Computed values

Crystal, Space group, Case, Functional, Remark, Isotropic ¹⁷O hyperfine coupling a [MHz], Axial ¹⁷O hyperfine coupling b (A∥ = a + 2b) [MHz], Quadrupole coupling eQVzz/h of ¹⁷O [MHz], Net spin on the atom (in its Voronoi cell) [electrons]
monoclinic HfO2, P21/c, "Zr on Hf's site next to Zr on Hf's site, charge -1, spin 1/2, about C1 symmetry, nucleus: O with 2 Hf at 2.11 to 2.25 Å and 2 Zr at 2.15 to 2.21 Å, 2.21 Å from the atom with the most spin", DD-PBE0 on HSE06 geometries, -, 0.69, -6.15, 0.33, 0.075
alpha-aluminum(III) oxide, R-3c, "substitutional germanium impurity at the aluminum site paired with a substitutional fluorine impurity at the oxygen site, charge -1, spin 1/2, about C1 symmetry, nucleus: O with 4 Al at 1.88 to 1.96 Å, 2.91 Å from the atom with the most spin", DD-PBE0 on HSE06 geometries, this charge is never the stable one, -54.6, -5.41, 2.67, 0.054